DFT results

In2GaAlN4 (Amm2), neutral N vacancy (next to 2 Ga and 2 In), 32-atom cell, from the pure elements; r²SCAN+D3(BJ)-ATM (remark: doubtful: it includes the strain energy of another functional's geometry); defect formation energy 2.61 eV
Cu$_{2}$ZnIn$_{2}$Se$_{5}$ (Cm); AM05 (remark: doubtful: it includes the strain energy of another functional's geometry); formation energy from the elements -0.39 eV/atom
α-cristobalite GeO$_{2}$ (100) (P4$_{1}$2$_{1}$2), 7.5 Å film; PET-OMAD-S+D3(BJ) (machine-learned potential); γ$_{surf}$ 0.67 J/m2
Rb$_{3}$O$_{4}$F (I4/mmm); DFT (LDA); density of states N(E) averaged over approximately E$_{F}$ ± 0.2 eV 1.428 states/eV per atom